Simulation summary

- a Si dangling bond (backed by three Si) near the interface of HfO2 on Si(001), 0.6 Å into the Si from interface 1, the upper (001) face of Si against HfO2, total charge 0, reaction: Si-H + NH3 → Si-NH2 + H2: HISS (remark: one path at one site in one model; the bonds that change differ from those named; not checked against measurements) energy of the initial state relative to the neutral passivated site alone and NH3 in the gas 1.00 eV, energy of the transition state relative to the neutral passivated site alone and NH3 in the gas 1.32 eV, energy of the final state relative to the neutral passivated site alone and NH3 in the gas 0.76 eV